amorphous phase of In-Ga-Zn-O with 1:2:1 cation stoichiometry, O atom (bonded to 2 Ga and 2 Zn; 3.00 Å from the defect) at interstitial H (charge -1; as H on metal; nearest metals Zn at 1.6 Å, Zn at 1.8 Å, Zn at 2.9 Å, In at 3.3 Å and Ga at 3.5 Å) by LAK on r²SCAN geometries (remark: such values missed their lab check; a learned potential made the glass; usually not the lowest form at this charge; includes a lasting rearrangement of the glass) => ¹⁷O QCC (C_Q) 2.62 MHz
zircon-type ZrSiO4, N_O–P_Si pair, charge +1, spin 1/2, about Cs symmetry, nucleus: Zr with 7 O at 2.12 to 2.42 Å and 1 N at 2.33 Å, 2.33 Å from the atom with the most spin by PBEsol on HSE06 geometries => ⁹¹Zr nuclear quadrupole coupling constant (NQCC) -32.1 MHz, atomic spin population (Voronoi partitioning) -0.011 electrons
Si4O5N2/Si(001), O atom (bonded to 1 B at 1.37 Å and 1 Si at 1.66 Å with an angle of 144°; bonded to the added B; 5.4 Å into the amorphous Si4O5N2 from the interface) at a Si dangling bond (backed by two N and one O) with B in place of the Si (charge 0; 4.0 Å into the amorphous Si4O5N2 from the interface) in a stack by PBEsol ΔSCF on HSE06 geometries (remark: atoms' shifts narrowly missed their lab check; one small model of the interface) => ΔBE(O 1s) vs. the interior mean of defect-free amorphous Si4O5N2 0.33 eV, initial-state O 1s CLS vs. the mean line of the defect-free a-Si4O5N2 interior 0.37 eV, O 1s final-state shift, referenced to the mean peak position in the interior of the pristine amorphous Si4O5N2 -0.04 eV
amorphous phase of SrTiO3, reaction Sr-O + HF → Sr-F + H-O of one molecule with one Sr-O bond, typical-bond average, N = 3 by r²SCAN+rVV10 (remark: this method missed its lab check on reaction energies; a learned potential made the glass; the search is unsure in glasses with a metal; at some sites the attacked bond doesn't fully break) => ΔEr with respect to the isolated gas molecule and the empty glass host (exothermic if < 0) -1.01 eV